hexagonal yttrium disilicide (101̄0)/tetragonal silver indium telluride (001) contact; r2SCAN+rVV10 with HSE06 band edges (remark: this method failed a lab check: a barrier's change between two metals on one substrate); electron barrier: 0.40 eV; hole barrier: 0.40 eV
TiSi on O-terminated diamond(111); r2SCAN with HSE06 band edges (remark: this method failed its lab check); electron barrier: 3.25 eV; hole barrier: 2.05 eV
a-Ca₀.₉Si₀.₁O₁.₁/gallium nitride gate stack; r2SCAN with hybrid band edges (remark: a learned potential made the glass; this method failed a lab check: barrier for electrons); electron barrier: 1.478 eV
orthorhombic nickel germanide (001)/monoclinic AlGa₃N₄(010) [wurtzite (11-20)] contact; r2SCAN+rVV10 with HSE06 band edges (remark: this method failed a lab check: a barrier's change between two metals on one substrate); electron barrier: 1.64 eV; hole barrier: 2.09 eV
diyttrium carbide on a diamond(111) substrate; r2SCAN with HSE06 band edges (remark: this method failed its lab check); electron barrier: 3.83 eV; hole barrier: 1.46 eV
cubic BaNbO₃(100)/trigonal CaZn₂P₂(0001) contact; r2SCAN+rVV10 with HSE06 band edges (remark: this method failed a lab check: a barrier's change between two metals on one substrate); electron barrier: 0.43 eV; hole barrier: 1.07 eV
P-3m1 Ta2C(01-11) on Fm-3m GeTe(100); r2SCAN+rVV10 with HSE06 band edges (remark: this method failed a lab check: a barrier's change between two metals on one substrate); electron barrier: 0.28 eV; hole barrier: 0.00 eV
amorphous La0.6Be0.4O1.3 on GaN; r2SCAN with hybrid band edges (remark: a learned potential made the glass; this method failed a lab check: barrier for electrons); electron barrier: 1.745 eV
titanium on a 6H-SiC(0001) substrate; r2SCAN with HSE06 band edges (remark: this method failed its lab check); electron barrier: 0.95 eV; hole barrier: 1.96 eV [experimental value: Ti on SiC (6H): Schottky barrier for electrons 1.1 eV ((000-1) face, laterally homogeneous, extrapolated to n=1, I/V), Schottky barrier for holes 2.04 eV ((0001) face, p-type, not corrected for image-force lowering, internal photoemission yield)]
Si in place of Ge at the interface of NiGe(001) on Ge(001), 1.03×10¹⁴ per cm²; r²SCAN (remark: the Fermi level reaches a band edge; an idealized interface; this method failed its lab check); electron barrier: 0.38 eV; hole barrier: -0.03 eV
Y₃Si₅ on a silicon(001) substrate, with S segregated at the interface; r2SCAN with HSE06 band edges (remark: this method failed its lab check); electron barrier: 0.40 eV; hole barrier: 0.72 eV
hexagonal Zr₃Al₃C₅(0001)/cubic potassium magnesium fluoride (100) contact; r2SCAN+rVV10 with HSE06 band edges (remark: this method failed a lab check: a barrier's change between two metals on one substrate); electron barrier: 1.80 eV; hole barrier: 8.00 eV
tetragonal PdHg(101)/orthorhombic Mg₂PN₃(100) contact; r2SCAN+rVV10 with HSE06 band edges (remark: this method failed a lab check: a barrier's change between two metals on one substrate); electron barrier: 3.75 eV; hole barrier: 1.40 eV
tetragonal tin(110)/rhombohedral gallium germanium telluride (0001) contact; r2SCAN+rVV10 with HSE06 band edges (remark: this method failed a lab check: a barrier's change between two metals on one substrate); electron barrier: 0.49 eV; hole barrier: 0.31 eV
TiIr on GaN(000-1); r2SCAN with HSE06 band edges (remark: this method failed its lab check); electron barrier: 0.55 eV; hole barrier: 2.60 eV
TiRe on a gallium nitride (0001) substrate; r2SCAN with HSE06 band edges (remark: this method failed its lab check); electron barrier: 0.38 eV; hole barrier: 2.78 eV
trinickel silicide on a silicon(110) substrate, with H segregated at the interface; r2SCAN with HSE06 band edges (remark: this method failed its lab check); electron barrier: 0.48 eV; hole barrier: 0.64 eV
cubic niobium nitride (100)/cubic potassium oxide (111) contact; r2SCAN+rVV10 with HSE06 band edges (remark: this method failed a lab check: a barrier's change between two metals on one substrate); electron barrier: 2.46 eV; hole barrier: 0.76 eV
Pm-3m YbHg(110) on P-4m2 InGaSb2(112) [zincblende (110)]; r2SCAN+rVV10 with HSE06 band edges (remark: this method failed a lab check: a barrier's change between two metals on one substrate); electron barrier: 0.06 eV; hole barrier: 0.05 eV
yttrium monoselenide on a boron arsenide (001) substrate; r2SCAN with HSE06 band edges (remark: this method failed its lab check); electron barrier: 1.62 eV; hole barrier: 0.14 eV
ScPd₂Ga on a zinc oxide (0001) substrate; r2SCAN with HSE06 band edges (remark: this method failed its lab check); electron barrier: -0.97 eV; hole barrier: 3.47 eV
tetragonal NbIr(100)/cubic gallium phosphide (110) contact; r2SCAN+rVV10 with HSE06 band edges (remark: this method failed a lab check: a barrier's change between two metals on one substrate); electron barrier: 1.19 eV; hole barrier: 1.03 eV
thallium(0001) in contact with lanthanum scandate (100); r2SCAN+rVV10 with HSE06 band edges; electron barrier: 2.36 eV
rhombohedral PtCoO₂(0001)/cubic Ca₃SnO(110) contact; r2SCAN+rVV10 with HSE06 band edges (remark: this method failed a lab check: a barrier's change between two metals on one substrate); electron barrier: 0.62 eV; hole barrier: -0.38 eV